Computed values

At the DD-PBE0 on HSE06 geometries level, Cd incorporated on the Hf sublattice in m-hafnia (charge -1, spin 1/2, about C1 symmetry, nucleus: Hf with 7 O at 1.98 to 2.31 Å, 4.69 Å from the atom with the most spin) (remark: this charge is never the stable one; the isotropic part lacks core polarization) shows an isotropic hyperfine coupling constant of ¹⁷⁷Hf of 8.65 MHz and an axial part (A∥ − A_iso)/2 of the ¹⁷⁷Hf hyperfine tensor of 1.22 MHz.

According to r²SCAN on HSE06 geometries, Sr incorporated on the Hf sublattice in ordered Hf0.5Zr0.5O2 (Pc, monoclinic) (polar orthorhombic phase, Hf and Zr in alternate (001) planes, charge -1, spin 1/2, about C1 symmetry, nucleus: Hf with 7 O at 2.04 to 2.25 Å, 3.15 Å from the atom with the most spin) (remark: this charge is never the stable one; the isotropic part lacks core polarization) has an isotropic hyperfine coupling constant of ¹⁷⁷Hf of -6.63 MHz and an axial part (A∥ − A_iso)/2 of the ¹⁷⁷Hf hyperfine tensor of -0.29 MHz.